| crystal | symmetry | case | theory | remark | conduction-band effective mass [m_e] | measured |
|---|---|---|---|---|---|---|
| ordered Sn0.625Ge0.375O | I4mm | on the lattice of Pb5Ge3O8 | mBJ | - | 0.38 | - |
| C4H12F4O2Se2Sn2 | P-1 | at 1.5 GPa | PBEsol+D3(BJ) | - | 1.55 | - |
| C12H4F4Cl2O2 | P-1 | - | DFT (LDA) | doubtful | 2.59 | - |
| K2SI3Br3 | Fmm2 | +2.4% biaxial strain in the (001) plane | rMS-RPBEl | - | 0.34 | - |
| ordered BeS0.5Se0.5 | I-42d | -3% biaxial strain in the (100) plane | DFT-r2SCAN | doubtful | 0.35 | - |
| barium thiosilicate (Ba2SiS4) | Ama2 | on the lattice of Sr2SiS4 | DFT-r2SCAN | - | 0.87 | - |
| NaBeSb | P4/nmm | on the lattice of NaBeAs | DFT-HSE06 | doubtful: two programs disagree under PBEsol | 0.43 | - |
| carbon dioxide (CO2) | P42/mnm | - | HISS | - | 0.71 | - |
| Cs2HAuCl6 | I4/mmm | - | DFT-r2SCAN | - | 1.61 | - |
| BaMgF4 | Cmcm | +3% uniaxial strain along [010] | DFT (LDA) | - | 0.50 | - |
| Mg3Pb4S3Se4 | R3m | - | DFT-PBEsol | doubtful: the gap is so narrow that the bands may be inverted | 0.28 | - |
| potassium aluminate (KAlO2) | Pbca | +1.6% biaxial strain in the (001) plane, other dimensions held | DFT-r2SCAN | - | 0.43 | - |
| C6H4ClNO2 | P-1 | at 4.5 GPa | DFT (LDA) | - | 1.10 | - |
| CsK2Ag3C6 | C2/m | on the lattice of RbK2Ag3C6 | EV93 | doubtful | 0.56 | - |
| lead carbonate (PbCO3) | Pmmn | at 2 GPa | TASK | - | 1.45 | - |
| tungstic oxide (WO3) | P-421m | -2.4% uniaxial strain along [001], other dimensions held | optB88-vdW | doubtful | 0.37 | unstrained WO3 (P21/c): electron mass = 0.9 m_e (298 K, approximate value) |
| Y2AsPO6 | R3m | - | LMBJ | - | 1.84 | - |
| Pb2TaNbO7 | Amm2 | - | DFT-PBEsol | - | 1.03 | - |
| sodium niobium oxide (NaNbO3) | P4mm | +1.8% shear strain between [001] and [110] | DFT (LDA) | - | 0.42 | - |
| Pb3MgS4 | P4/mmm | +3% biaxial strain in the (001) plane, other dimensions held | DFT-PBEsol | - | 0.15 | - |
| Rb2SeI6 | Fm-3m | - | SCAN | - | 0.23 | - |
| Ge2Se5 | C2/m | - | DFT-PBEsol | doubtful: the gap is so narrow that the bands may be inverted | 0.15 | - |
| Sr4Hf3O10 | I4/mmm | -0.5% biaxial strain in the (110) plane | DFT-PBEsol | - | 0.48 | - |
| RbMnBiCl6 | P312 | - | DFT (LDA) | doubtful | 6.90 | - |
| huntite-type YAl3B4O12 | - | at 12 GPa | DFT-PBEsol | - | 1.72 | - |
| WAlO4 | C2/m | +3% biaxial strain in the (100) plane | r2SCAN-L | doubtful | 2.43 | - |
| RbLiH2Br2Cl2 | C2 | +2.4% uniaxial strain along [010], other dimensions held | DFT-PBEsol | - | 0.41 | - |
| LaGaB2O6 | R-3 | - | DFT-r2SCAN | - | 1.68 | - |
| InAl3As2P2 | P3m1 | -1.5% uniaxial strain along [11-20] | OFR2 | - | 0.37 | - |
| LiNbFeSn | F-43m | - | LDA (VWN) | - | 0.41 | - |
| ZnAl2O4 spinel | Fd-3m | +3% shear strain between [001] and [110] | DFT-HSE06 | - | 0.37 | - |
| Cs2BaClI3 | Immm | - | DFT-PBEsol | - | 0.37 | - |